Calculated properties

rock-salt GaTe (space group Fm-3m) by vdW-DF3-opt2 (remark: doubtful) => density of states within about 0.4 eV of the Fermi energy 0.472 states/eV per atom
orthorhombic ZrIrP (space group Pnma), tellurium-on-phosphorus substitution (TeP), 1 out of 8 by HSE06 => density of states within about 0.4 eV of the Fermi energy 0.201 states/eV per atom
rhombohedral AgGaTe2 (silver gallium telluride) (space group R3m), antimony-on-tellurium substitution (SbTe) (next to 1 Ag and 3 Ga), 1 out of 14 by HSE06 => density of states within about 0.4 eV of the Fermi energy 0.173 states/eV per atom
PdNiGa (space group P4/nmm), Al substituting for Ga, 1 in 8 by PBEsol => density of states within about 0.4 eV of the Fermi energy 0.663 states/eV per atom
hexagonal Pd6Ag2Ge (space group P-62m), neutral missing silver atom (VAg), 27-atom simulation cell by PBEsol => density of states within about 0.4 eV of the Fermi energy 0.672 states/eV per atom
MgLaCu2Al (space group I-4m2), Sr substituting for La, 1 in 5 by HSE06 => density of states within about 0.4 eV of the Fermi energy 0.579 states/eV per atom
hexagonal Rh3Co (space group P6_3/mmc), gold-on-rhodium substitution (AuRh), 1 out of 18 by PBEsol (remark: doubtful: two programs disagree under PBEsol) => density of states within about 0.4 eV of the Fermi energy 1.320 states/eV per atom, total magnetization of the cell 19.7 μB, maximum spin magnetic moment on a single atom 1.986 μB
VIrCoAl (space group F-43m), neutral Ir-on-Al antisite, 32-atom cell by PBEsol => density of states within about 0.4 eV of the Fermi energy 0.786 states/eV per atom, spin polarization ratio near the Fermi energy 35.23 %, total magnetization of the cell 12.06 μB, maximum spin magnetic moment on a single atom 1.217 μB